## (001) orthorhombic SrNiGe2 surface [Cmcm, #63], 8.3 Å film
DFT (LDA) results
work function: 3.5 eV

## trigonal antimony(III) telluride (Sb2Te3) [P-3m1, #164], two-dimensional (2D) nanosheet, 2 layers
HSE06+D3 results
ionization potential: 5.0 eV

## LiB6C [Amm2]
DD-r2SCANH results
theoretical widest gap near the Fermi level: 2.236 eV
theoretical gap between filled and empty levels: 2.236 eV

## rhombohedral TlGaF6 [R-3, #148], V_Tl[0] center, 32-atom cell
DFT (PBEsol) results
theoretical widest gap near the Fermi level: 2.844 eV
theoretical gap between filled and empty levels: 0.000 eV

## (100) orthorhombic CuGa2AsSe2 surface [Cmc21, #36], 11.9 Å film
hybrid DFT (HSE06) results
ionization potential: 5.0 eV

## orthorhombic Li4TaNbV2S8 [Imm2, #44]
DFT (PBEsol) results
remark: doubtful: it relaxed to a cell whose proportions differ from the given one's by over 8%
volume: 15 Å³ per atom

## orthorhombic FeNiGe4 [Cmmm, #65]
DFT (PBEsol) results
volume: 17 Å³ per atom

## tetragonal FePt5Zn4 [P4/mmm, #123]
optB88-vdW results
density of states within about 0.2 eV of the Fermi level: 0.370 states/eV per atom
spin polarisation near the Fermi level: -35.01 %
largest spin moment on one atom: 2.999 μB

## orthorhombic Cs2CaI3Cl [Immm, #71]
DFT (PBEsol) results
mean electron mass: 0.33 electron masses

## trigonal V3MnGa2C2 [P3m1, #156], H_i[0] center, 32-atom cell, from the pure elements
MS0 results
remark: doubtful: it includes the strain energy of another functional's geometry
defect formation energy: 0.6 eV

## ScPt3Ga3 [R-3]
hybrid DFT (HSE06) results
remark: doubtful: it includes the strain energy of another functional's geometry
energy of formation: -1.0 eV per atom

## cubic TiV2Ir [F-43m, #216], Ti_V[0] center (next to 4 Ti and 4 V), 32-atom cell, from the pure elements
vdW-DF2 results
remark: doubtful: it includes the strain energy of another functional's geometry
defect formation energy: 0.3 eV